Computed values

* tetragonal WSi2 (I4/mmm), N bound to the Si vacancy, N with 1 Si and 4 W neighbors: r2SCAN+rVV10 on rescaled r2SCAN geometries (remark: not checked against measurements) interstitial N–vacancy binding energy without zero-point correction (positive = attractive) 1.87 eV, vacancy trap binding energy for the nitrogen interstitial (attraction positive, r2SCAN ZPVE included) 1.91 eV
* tetragonal IrO2 (P42/mnm), N bound to the O vacancy, N with 3 Ir and 1 O neighbors: PBEsol on rescaled r2SCAN geometries (remark: not checked against measurements) interstitial N–vacancy binding energy without zero-point correction (positive = attractive) 5.44 eV, vacancy trap binding energy for the nitrogen interstitial (attraction positive, r2SCAN ZPVE included) 5.45 eV